Calculated properties

Compound; Space group; System; Theory; Remark; Result
ScAlSe3; Ama2, no. 40; -; HSE; -; calculated energy band gap 2.4 eV
spinel ZnCr2O4; -; -; r²SCAN; -; net spin moment 0.0 Bohr magnetons per atom
SnS2; R-3m, no. 166; -; r²SCAN+rVV10; -; "G-modulus 23 GPa; modulus of elasticity 57 GPa"
Zr8Ru3Zn; P4/mmm, no. 123; -; r²SCAN; -; bulk modulus K 132 GPa
Ca3Ag2Zn2P4; P-3m1, no. 164; -; the RPA on the volume (on r²SCAN's orbitals); -; RPA equilibrium volume 20.28 Å3/atom
Ruddlesden-Popper Sr3Fe2O6; I4/mmm, no. 139; -; HSE; -; average volume per atom 14 Å3/atom
HfFeAl; Amm2; (001) surface; r²SCAN; -; surface energy γ 2.2 J/m^2
(0 0 1) Y4NiGe8 surface; Pmm2, no. 25; without spin polarization; r²SCAN; -; surface energy γ 1.1 J/m^2
MgSbF5; P21/c; -; HSE; -; "calculated direct band gap 5.60 eV; calculated E_g (with SOC) 5.56 eV"
CrTi2O5; C2/c, no. 15; -; HSE; -; calculated energy band gap 1.6 eV
Pr4AsS3; Pm-3m, no. 221; -; r²SCAN+rVV10; 4f moments left out; net spin moment 0.0 Bohr magnetons per atom
SrCaPt8B2; P6/mmm, no. 191; -; r²SCAN; -; formation energy -0.7 eV per atom